First-principles data

With transition-state theory on r2SCAN+rVV10, we obtain for the reaction F* + HfCl4 → Cl* + HfFCl3 on a-Al₂O₃ with 7.2 F/nm² (in-plane cell area 1.11 nm², pressure of the gas 10 Pa) (remark: this method missed its lab check on sticking probabilities; a higher saddle may lie on the way; a lower path may exist; one patch of a glass that a learned potential made; other bonds change too; the saddle may be that of another motion; the slab has a lower form; with estimated vibrations) a log10(k_rev/s⁻¹) at 250 °C of 4.1 and a log10 of the reactive sticking coefficient at 250 °C of -0.3.